Calculated properties

| compound | space group | theory | hole effective mass along b [m_e] | hole mass along the a-axis [m_e] |
|---|---|---|---|---|
| potassium chromium uranium telluride (K2Cr2UTe6) | C2/m, no. 12 | r2SCAN+rVV10 | 0.48 | 3.8 |